Relaxed structures from a DFT study of the aqueous cleavage of the Al-O bond of Al(OH)2(H2O)-OAl(OH)2(H2O) (a cluster model of Al2O3) by acetic acid; 3 further explicit waters

They can include metastable forms and fragments. Learned potentials proposed many of the starting structures.

An intermediate (2 Al, 2 C, 18 H and 12 O atoms, singlet), relaxed in B3LYP-D4 in a continuum of water:
34
pbc="F F F"
O 3.048 -1.189 0.681
Al 1.995 -0.977 -0.712
O 1.424 -2.522 -1.363
O 2.56 0.121 -1.959
O 0.531 -0.179 -0.075
Al -1.333 -0.461 0.019
O -3.11 -0.728 0.099
O -1.033 -1.132 1.841
O -1.419 0.204 -1.849
O 0.34 2.382 0.438
C -0.869 2.359 0.78
C -1.538 3.597 1.318
O -1.603 1.311 0.693
O -1.045 -2.286 -0.68
O 1.362 -1.878 2.669
O 0.555 1.87 -2.47
H 3.872 -1.687 0.589
H 1.838 -3.331 -1.029
H 3.314 -0.1 -2.52
H 0.548 2.34 -1.616
H -3.419 -1.626 -0.073
H -1.671 -1.776 2.183
H -2.269 0.584 -2.117
H 1.605 -1.393 3.472
H -0.699 0.845 -2.139
H -2.379 3.867 0.66
H -1.959 3.382 2.313
H -0.835 4.437 1.384
H -1.642 -2.545 -1.399
H -0.1 -2.496 -0.992
H 0.657 0.795 0.11
H 2.051 -1.633 1.991
H -0.116 -1.419 2.142
H 1.337 1.262 -2.39

The products' complex (2 Al, 2 C, 18 H and 12 O atoms, singlet), relaxed in B3LYP-D4 in a continuum of water:
34
pbc="F F F"
O -1.763 -4.559 -1.785
Al -1.302 -2.964 -1.235
O 0.384 -2.631 -1.682
O -2.129 -1.603 -2.022
O -1.538 -2.707 0.508
Al 0.049 0.943 0.036
O -0.865 1.954 1.476
O 0.174 2.455 -0.971
O -1.705 0.579 -0.729
O 2.342 -0.636 1.849
C 2.581 0.541 1.493
C 3.914 1.18 1.791
O 1.734 1.275 0.862
O -1.602 4.098 0.082
O -0.153 -0.593 1.155
O 0.875 -0.144 -1.333
H -2.575 -4.947 -1.434
H 1.073 -3.178 -1.282
H -1.321 -3.438 1.102
H -3.077 -1.692 -2.192
H -1.482 1.48 2.055
H 1.041 2.88 -0.931
H -1.88 -0.281 -1.257
H -2.465 0.7 -0.14
H 0.701 -1.147 -1.462
H 4.549 0.52 2.395
H 3.756 2.135 2.315
H 4.42 1.411 0.84
H -0.946 3.582 -0.478
H -2.452 4.019 -0.377
H 0.748 -0.859 1.498
H -0.689 -1.417 0.914
H 0.917 0.262 -2.211
H -1.314 2.783 1.152

The reactants' complex (2 Al, 2 C, 18 H and 12 O atoms, singlet), relaxed in B3LYP-D4 in a continuum of water:
34
pbc="F F F"
O -0.991 -0.49 1.629
Al 0.738 -0.758 0.711
O 1.103 -2.297 1.583
O 1.606 0.316 2.124
O 0.374 0.867 -0.181
Al 1.454 2.268 -0.514
O 2.746 1.458 -1.411
O 1.935 2.703 1.133
O 0.686 3.51 -1.458
O -2.368 -0.697 -1.636
C -2.856 0.346 -1.122
C -4.11 0.95 -1.716
O -2.339 0.941 -0.117
O 2.416 -0.864 -0.298
O -0.154 -1.695 -0.724
O -0.261 -4.197 0.367
H -1.639 0.005 1.041
H 1.099 -2.264 2.548
H 2.397 -0.069 2.53
H 1.826 1.273 1.877
H 3.624 1.86 -1.452
H 2.731 3.231 1.282
H 0.082 4.118 -1.011
H -1.431 -1.307 1.914
H -0.598 1.021 -0.284
H -4.872 1.065 -0.929
H -3.876 1.96 -2.09
H -4.508 0.339 -2.536
H 3.186 -1.173 0.204
H 2.69 -0.017 -0.783
H -0.316 -2.65 -0.531
H -1.025 -1.296 -1.065
H 0.314 -3.618 0.948
H 0.341 -4.841 -0.035

A reactant or product on its own (2 Al, 8 H and 7 O atoms, singlet), relaxed in B3LYP-D4 in a continuum of water:
17
pbc="F F F"
O -0.106 -2.363 2.312
Al -0.101 -1.063 1.169
O -1.346 0.149 1.52
O 1.562 -0.168 1.254
O -0.191 -1.302 -0.539
Al -0.045 0.068 -1.579
O 1.488 0.83 -1.119
O -0.244 -0.024 -3.297
O -1.418 1.147 -0.854
H 0.558 -3.061 2.231
H -1.35 0.642 2.351
H 1.7 0.358 0.385
H 1.792 0.399 2.007
H 1.687 1.744 -1.359
H -1.06 -0.399 -3.656
H -1.409 2.111 -0.969
H -1.515 0.931 0.142
